compound; method; remark; ΔG of adsorption at 200 °C and a pressure of 10 Pa, harmonic adsorbate model [eV]; ΔG of adsorption at 300 °C and a pressure of 10 Pa, harmonic adsorbate model [eV]; ΔG of adsorption at 400 °C and a pressure of 10 Pa, harmonic adsorbate model [eV]
Al/Ni-terminated NiAl(110) with adsorbed AlH2(CH2CHCH2); r2SCAN+rVV10//rev-vdW-DF2; the same calculation in rev-vdW-DF2 missed its lab check on binding energies; -1.09; -0.82; -0.55